Q: What does PySCF (B3LYP, small basis) give for HF + O=C(O)C(F)(F)Cl (170 °C, 15000 Pa) (remark: the pressure is the additive's, beside 1,000 Pa of HF)?
A: The helper's share of the nitride's rate is 0.99, the helper's saddle energy on oxide is 0.07 eV, the log10 of the nitride's etch rate in nm/min is -0.73 and the log10 of the selectivity for nitride is 4.73.

Q: What does B3LYP-D3(BJ) saddle energies with OrbMol vibrations in Eyring rates give for HF + O=C(O)CC(F)(F)F (175 °C, 15000 Pa) (remark: the pressure is the additive's, beside 1,000 Pa of HF)?
A: The helper's share of the nitride's rate is 0.99, the log10 of the nitride's etch rate in nm/min is -1.12 and the log10 of the selectivity for nitride is 6.10.

Q: What does B3LYP-D3(BJ) saddle energies with OrbMol vibrations in Eyring rates give for HF with trifluoroacetic acid, 135 °C, 20000 Pa (remark: the pressure is the additive's, beside 1,000 Pa of HF)?
A: The helper's share of the nitride's rate is 1, the log10 of the nitride's etch rate in nm/min is 0.40 and the log10 of the selectivity for nitride is 8.49.

Q: What does B3LYP-D3(BJ) saddle energies with OrbMol vibrations in Eyring rates give for HF with O=C(O)C(F)(F)C(F)(F)F, 180 °C, 3000 Pa (remark: the pressure is the additive's, beside 1,000 Pa of HF)?
A: The helper's share of the nitride's rate is 0.99 and the log10 of the selectivity for nitride is 6.19.

Task: estimate the B3LYP-D3(BJ) saddle energies with OrbMol vibrations in Eyring rates result for HF with O=C(O)C(F)(F)C(F)F, 300 °C, 15000 Pa (remark: the pressure is the additive's, beside 1,000 Pa of HF).
Answer: helper's share of the nitride's rate 0.88, log10 of the nitride's etch rate in nm/min -1.47 and log10 of the selectivity for nitride 3.26

Q: What does B3LYP-D3(BJ) saddle energies with OrbMol vibrations in Eyring rates give for HF + O=C(O)C(F)Cl (250 °C, 5000 Pa) (remark: the pressure is the additive's, beside 1,000 Pa of HF)?
A: The helper's share of the nitride's rate is 0.90, the log10 of the nitride's etch rate in nm/min is -1.89 and the log10 of the selectivity for nitride is 3.80.